Simulation summary

The etch step (*Si)(*SiH)SiF2 + HF(g) + NH3(g) → (*SiH)SiF3 + *SiH + NH3(g) (HF breaking the Si-Si back bond, with NH3 as the proton's relay; once the site has reacted with 1 HF) on slab of Si(110) whose top-layer atoms are each capped with one H (1.25 nm² cell) was studied in HSE06-D3(BJ)//r²SCAN+rVV10 (remark: not checked against measurements), where its coadsorption energy E_coads of both reactant molecules (negative = bound) equals -0.90 eV, its ΣE(isolated products) − ΣE(isolated reactants) equals -1.75 eV, its final-state energy relative to the separated reactants (products still adsorbed) equals -2.02 eV and its E_des of the gaseous product equals 0.27 eV.
Within RPBE//r²SCAN+rVV10, the etch step (*O)3Si(OH) + HF(g) + HF(g) → (*O)3SiF + HF(g) + H2O(g) (HF replacing OH, with a second HF as the proton's relay) on amorphous SiO2 surface with 1.4 free OH/nm² (at the Si that starts bonded to O at 1.62, O at 1.63, O at 1.65 and O at 1.66 Å, whose 1.62 Å bond breaks, 1.45 nm² cell) (remark: not checked against measurements; one patch of a glass that a learned potential made; one site of one small amorphous model; the surface is metastable, as it has a lower form) is found to have a coadsorption energy E_coads of both reactant molecules (negative = bound) of -0.66 eV, a ΣE(isolated products) − ΣE(isolated reactants) of -0.43 eV, a final-state energy relative to the separated reactants (products still adsorbed) of -0.49 eV and an energy required to desorb both gaseous products of 0.06 eV.
Within r²SCAN+rVV10, the etch step (*Ge)(*GeH)(*Si)Si(OH) + HF(g) + HF(g) → (*Ge)(*Si)SiF(OH) + *GeH2 + HF(g) (HF breaking the Si-Ge dimer bond, with a second HF as the proton's relay) on (100)-oriented Si0.5Ge0.5 with every surface dimer passivated as Si–OH and Ge–H, on alternate sides of the dimer row (at the Si that starts bonded to O at 1.66, Si at 2.36, Ge at 2.40 and Ge at 2.46 Å, whose 2.46 Å bond breaks, 1.22 nm² cell) (remark: not checked against measurements; one random arrangement of the alloy) is found to have a coadsorption energy E_coads of both reactant molecules (negative = bound) of -1.23 eV, a ΣE(isolated products) − ΣE(isolated reactants) of -1.47 eV, a reaction energy from separated reactants to separated products at the most favorable site found of -1.55 eV, a final-state energy relative to the separated reactants (products still adsorbed) of -1.98 eV and an E_des of the gaseous product of 0.52 eV.
Within HSE06-D3(BJ)//r²SCAN+rVV10, the reaction N-SiH3* + NH3 + NH3 → N-SiH2(NH2)* + H2 + NH3 (co-reactant's ligand exchange; following N-H* + SiH3(NiPr2) → N-SiH3* + HNiPr2; the grafted Si is bonded to one NH of the surface) on β-Si3N4(0001) substrate with reactive-site densities of 6.0 NH2/nm² and 6.0 NH/nm² (1.50 nm² cell) (remark: not checked against measurements) is found to have a coadsorption energy of the two molecules prior to reaction (negative when bound) of -0.71 eV, an energy change on going from the separated reactants to the separated products of -0.42 eV, a reaction energy excluding product desorption (separated reactants to adsorbed products) of -0.87 eV and an energy required to desorb both gaseous products of 0.45 eV.